Computed values

Ti(CH3NCH2)(N(CH3)2)Cl2 adsorbed on Si/Ti-terminated C54-TiSi2(131) (axes a < b < c) by RPBE//rev-vdW-DF2 (remark: the same calculation in rev-vdW-DF2 missed its lab check) => formation energy with Ti(s), CH₄(g), NH₃(g), HCl(g) and H₂(g) as reference species 0.27 eV
an O vacancy near the interface of amorphous Al2O3 on amorphous InGaZnO4, 1.2 Å into the amorphous Al2O3 from interface 1, at a site bonded to 2 Al + 1 Ga, Fermi level at the VBM of amorphous InGaZnO4, against O2 molecules by HISS (remark: one site in one model; includes a wider rearrangement of the stack; not converged with the cell's size; not checked against measurements) => defect formation energy in charge state +1 2.43 eV, defect formation energy in charge state 0 5.37 eV
AlH3Br adsorbed on Mo(110) by r2SCAN+rVV10//rev-vdW-DF2 (remark: the same calculation in rev-vdW-DF2 missed its lab check; a bond is so stretched that an adsorbate may be little more than its pieces; some starts fell apart, so it may be short-lived) => formation energy relative to Al(s), HBr(g) and H₂(g) -4.26 eV
N_O in amorphous In-Ga-Zn-O (In:Ga:Zn = 2:3:1), at an O site originally bonded to Ga at 1.83 Å, Ga at 1.87 Å, In at 2.16 Å, Fermi level at the conduction band minimum, against ½N2 and ½O2 by DD-PBE0 (remark: a learned potential made the glass; not checked against measurements, and a related check on crystals missed; one site in one model) => formation energy in charge state +1 6.43 eV, formation energy in charge state -1 3.27 eV
adsorbed CH₂NH₂ on Al-terminated RuAl(100) by optB88-vdW//rev-vdW-DF2 (remark: the same calculation in rev-vdW-DF2 missed its lab check) => E_form (ref. CH₄(g), NH₃(g), H₂(g)) 0.07 eV
Rh(cyclo[C(CHCH3)CHCHCHCH]) adsorbed on Rh(111) precovered with 3.0 I per nm², 1.01 nm² cell by optB88-vdW//rev-vdW-DF2 (remark: the same calculation in rev-vdW-DF2 missed its lab check on clean surfaces) => formation energy relative to Rh(s), CH₄(g) and H₂(g) 6.35 eV, change in adsorbate binding energy from the clean surface (positive = weakened, negative = strengthened) 0.09 eV
an interstitial N2 molecule in amorphous In-Ga oxide (In:Ga = 1:1), at a site beside a void where it rests at charge 0 as an N2 molecule, with N bonded to no metal, and N bonded to no metal, Fermi level at the conduction band minimum, against N2 gas by HSE06 (relaxed in HSE06) (remark: a learned potential made the glass; not checked against measurements; without dispersion; one site in one model) => formation energy in charge state 0 1.44 eV
an O vacancy near the interface of HfO2/SiO2 on Si(110), 1.5 Å into the amorphous HfO2 from interface 2, the first interface of SiO2 with HfO2, at a site bonded to 3 Hf, Fermi level at the VBM of Si, against O2 molecules by r2SCAN (remark: one site in one model; a lower structure may be missing; not checked against measurements) => defect formation energy in charge state +2 5.65 eV
RuO(PhEt) adsorbed on Ru(10-11), PhEt: ethylbenzene by RPBE//rev-vdW-DF2 (remark: the same calculation in rev-vdW-DF2 missed its lab check) => formation energy relative to Ru(s), CH₄(g), H₂O(g) and H₂(g) 8.92 eV
Co(CO)_ad on the mixed Co–Si termination of CoSi(100) already covered by Si adatoms at an areal density of 12.8 nm⁻², 1.17 nm² cell by optB88-vdW//rev-vdW-DF2 (remark: the same calculation in rev-vdW-DF2 missed its lab check on clean surfaces) => formation energy relative to Co(s), CH₄(g), H₂O(g) and H₂(g) 0.74 eV, change in adsorbate binding energy from the clean surface (positive = weakened, negative = strengthened) -0.87 eV
Si vacancy near the interface of coherently strained Si₀.₇₅Ge₀.₂₅ on a Si(001) substrate, 2.0 Å into the Si from interface 1, at a site bonded to 4 Si, Fermi level at the VBM of Si0.75Ge0.25, against Si by HSE06 (remark: one site in one model; a nearby site is lower; a lower state of another sort isn't counted; not checked against measurements) => defect formation energy in charge state +2 4.46 eV, defect formation energy in charge state +1 4.22 eV, defect formation energy in charge state 0 4.10 eV, defect formation energy in charge state -1 4.56 eV
Si(CH₃)₃/Pt(111) by r2SCAN+rVV10//rev-vdW-DF2 (remark: the same calculation in rev-vdW-DF2 missed its lab check) => E_form (ref. CH₄(g), SiH₄(g), H₂(g)) -1.12 eV
SiH2CH3 adsorbed on Mo/Si-terminated tetragonal MoSi2(110) by optB88-vdW//rev-vdW-DF2 (remark: the same calculation in rev-vdW-DF2 missed its lab check) => E_form (ref. CH₄(g), SiH₄(g), H₂(g)) -0.78 eV
interstitial fluorine in amorphous indium gallium oxide (In:Ga = 1:2), at a site where it rests at charge -1 as a fluoride ion, with F bonded to Ga at 1.91 Å, Ga at 2.29 Å, Fermi level at the conduction band minimum, against ½F2 by HISS (remark: a learned potential made the glass; not checked against measurements; one site in one model) => formation energy in charge state -1 -3.96 eV
N_O in amorphous In-Ga-Zn-O (In:Ga:Zn = 1:1:4), at an O site originally bonded to Zn at 1.94 Å, Zn at 1.99 Å, Zn at 2.01 Å, Zn at 2.02 Å, Fermi level at the conduction band minimum, against ½N2 and ½O2 by DD-PBE0 (remark: a learned potential made the glass; not checked against measurements, and a related check on crystals missed; a single hole may be bound too weakly; one site in one model; may include the glass's own relaxation) => formation energy in charge state 0 4.56 eV
O interstitial in amorphous In-Ga-Zn-O (In:Ga:Zn = 4:1:1), at a site where it rests at charge 0 as a peroxide ion, with O bonded to In at 2.21 Å, In at 2.24 Å, and O bonded to In at 2.16 Å, In at 2.19 Å, In at 2.36 Å, Fermi level at the conduction band minimum, against ½O2 by DD-PBE0 (remark: a learned potential made the glass; not checked against measurements, and a related check on crystals missed; a single hole may be bound too weakly; one site in one model; includes a lasting rearrangement of the glass) => formation energy in charge state -1 0.22 eV
interstitial O in amorphous In-Zn oxide (In:Zn = 2:1), at a site where it rests at charge 0 as a peroxide ion, with O bonded to In at 2.21 Å, In at 2.27 Å, In at 2.27 Å, and O bonded to In at 2.09 Å, In at 2.36 Å, In at 2.64 Å, Fermi level at the conduction band minimum, against ½O2 by HSE06 (remark: a learned potential made the glass; not checked against measurements, and a related check on crystals missed; one site in one model) => formation energy in charge state 0 0.97 eV, formation energy in charge state -2 -0.49 eV
CH₃C(N)NCHO/Cu(111) by optB88-vdW//rev-vdW-DF2 (remark: the same calculation in rev-vdW-DF2 missed its lab check) => formation energy w.r.t. CH₄(g) + NH₃(g) + H₂O(g) + H₂(g) 4.30 eV
adsorbed CHOH on Al-terminated Al₃Ti(110) by r2SCAN+rVV10//rev-vdW-DF2 (remark: the same calculation in rev-vdW-DF2 missed its lab check) => E_form (ref. CH₄(g), H₂O(g), H₂(g)) 1.98 eV
F on O's site in amorphous In-Ga-Zn oxide (In:Ga:Zn = 1:1:2), at an O site originally bonded to Zn at 1.98 Å, In at 2.11 Å, Zn at 2.13 Å, In at 2.21 Å, Fermi level at the conduction band minimum, against ½F2 and ½O2 by HISS (remark: a learned potential made the glass; not checked against measurements; one site in one model) => formation energy in charge state +1 -0.39 eV, formation energy in charge state -1 1.53 eV
CH₃C(CH)CH₂* on Al/Ni-terminated NiAl(110) by rev-vdW-DF2 (remark: this method missed its lab check) => formation energy (reference species: CH₄(g), H₂(g)) 3.78 eV
F interstitial in amorphous In-Ga-Zn-O (In:Ga:Zn = 4:2:3), at a site where it rests at charge -1 as a fluoride ion, with F bonded to Ga at 2.14 Å, In at 2.16 Å, Fermi level at the conduction band minimum, against ½F2 by r2SCAN (remark: a learned potential made the glass; not checked against measurements; one site in one model) => formation energy in charge state -1 -3.53 eV
COH on the Al-terminated (001) surface of θ-phase CuAl₂ by optB88-vdW//rev-vdW-DF2 (remark: the same calculation in rev-vdW-DF2 missed its lab check) => E_form (ref. CH₄(g), H₂O(g), H₂(g)) 1.92 eV
F on O's site in amorphous In-Zn oxide (In:Zn = 1:2), at an O site originally bonded to Zn at 1.95 Å, Zn at 2.03 Å, In at 2.12 Å, In at 2.51 Å, Fermi level at the conduction band minimum, against ½F2 and ½O2 by DD-PBE0 (remark: a learned potential made the glass; not checked against measurements; one site in one model) => formation energy in charge state +1 -1.23 eV, formation energy in charge state -1 0.11 eV
N_O in amorphous In-Ga-Zn-O (In:Ga:Zn = 3:1:1), at an O site originally bonded to Ga at 1.87 Å, In at 2.18 Å, In at 2.25 Å, In at 2.30 Å, Fermi level at the conduction band minimum, against ½N2 and ½O2 by DD-PBE0 (remark: a learned potential made the glass; not checked against measurements, and a related check on crystals missed; one site in one model) => formation energy in charge state +1 6.27 eV, formation energy in charge state -1 3.66 eV
H interstitial in low-density amorphous InGaZnO₄ (5.53 g/cm³), mean over sites, Fermi level at the conduction band minimum, against ½H2 by r2SCAN (remark: a learned potential made the glass; not checked against measurements; some of its traps are shallow in r2SCAN, and may ionise in a larger cell) => formation energy in charge state -1 0.51 eV
interstitial fluorine in amorphous gallium zinc oxide (Ga:Zn = 1:5), at a site where it rests at charge -1 as a fluoride ion, with F bonded to Zn at 2.09 Å, Zn at 2.20 Å, Zn at 2.31 Å, Zn at 2.42 Å, Fermi level at the conduction band minimum, against ½F2 by r2SCAN (remark: a learned potential made the glass; not checked against measurements; one site in one model) => formation energy in charge state -1 -3.60 eV
CH3CH(CH3)NC(CH2)NCH(CH3)CH3 adsorbed on Ni/Si-terminated NiSi(111) by optB88-vdW//rev-vdW-DF2 (remark: the same calculation in rev-vdW-DF2 missed its lab check) => E_form (ref. CH₄(g), NH₃(g), H₂(g)) 5.18 eV
AlCp adsorbed on Al/Ir-terminated IrAl(110) by rev-vdW-DF2 (remark: this method missed its lab check) => formation energy (against AlCp(g)) -3.34 eV, formation energy relative to Al(s), CH₄(g) and H₂(g) 3.38 eV
SiCl2CH2CHCH2 adsorbed on Si-terminated CoSi2(111) by RPBE//rev-vdW-DF2 (remark: the same calculation in rev-vdW-DF2 missed its lab check) => formation energy w.r.t. CH₄(g) + SiH₄(g) + HCl(g) + H₂(g) 1.73 eV
Al(CH3CH(CH2)CH3) adsorbed on Al/Sc-terminated Al3Sc(111) precovered with 13.8 Al per nm², 1.16 nm² cell by RPBE//rev-vdW-DF2 (remark: the same calculation in rev-vdW-DF2 missed its lab check on clean surfaces) => formation energy relative to Al(s), CH₄(g) and H₂(g) 3.12 eV, change in adsorbate binding energy from the clean surface (positive = weakened, negative = strengthened) 0.23 eV
Ni(CH2CHCH)Cp adsorbed on Ni-terminated δ-Ni2Si(100) (axes b < a < c) by r2SCAN+rVV10//rev-vdW-DF2 (remark: the same calculation in rev-vdW-DF2 missed its lab check) => formation energy relative to Ni(s), CH₄(g) and H₂(g) 7.81 eV